Calculated properties

With r2SCAN, we obtain for Ta2W3 (P4/mmm, #123) a mean Ta Bader volume of 14.6 Å3 and a mean W Bader volume of 17.9 Å3.
With r2SCAN, we obtain for Pd4Ag3Bi (I4/mmm, #139) a mean Pd Bader volume of 17.0 Å3, a mean Ag Bader volume of 16.2 Å3 and a mean Bi Bader volume of 19.3 Å3.